Q: What does HSE06 on r²SCAN geometries give for a Ga atom (bonded to 4 O; to 6 O without the defect; 2.34 Å from the defect) at an O vacancy (charge +2; the missing O was bonded to 3 In and 1 Ga; nearest metals In at 2.1 Å, Ga at 2.3 Å, In at 2.5 Å, In at 3.0 Å and Ga at 3.3 Å) in non-crystalline InGaZnO4 (remark: such values missed their lab check; a learned potential made the glass; includes a lasting rearrangement of the glass)?
A: The ⁷¹Ga NMR quadrupolar coupling parameter C_Q is -21.1 MHz.